DFT results

When O on Al(111) under -4.5% strain is calculated with the mean of r2SCAN and BEEF-vdW, the O adsorption energy at 1/4 ML is -4.37 eV, the O adsorption energy from 1/4 to 1/2 ML is -4.37 eV, the O adsorption energy from 1/2 to 1 ML is -4.63 eV, the change in work function at 1/4 ML is 0.04 eV, the upright O vibration at 1/4 ML is 428 cm⁻¹ and the energy of swapping the top two layers under oxygen is 0.00 eV/atom.
When O on Pd(111) under +10% strain is calculated with HSE06 (our DFT code, free layers: 4, k points: 12, layers: 6), the O adsorption energy at 1/4 ML is -1.31 eV and the change in work function at 1/4 ML is 0.41 eV.
When oxygen on Ti(0001) at +0.7% strain is calculated with the mean of r2SCAN and BEEF-vdW, the O adsorption energy at 1/4 ML is -6.09 eV and the energy of swapping the top two layers under oxygen is 0.00 eV/atom.
When the +2%-strained Tc(1 ML)/Pd(111) surface with adsorbed oxygen is calculated with RPA (VASP), the O adsorption energy at 1/4 ML is -3.76 eV.